Computed values

[the relaxation of a second structure type (r²SCAN)] LaPtP (P63/mmc): calculated functional's gap in the half-Heusler form = 0.00 eV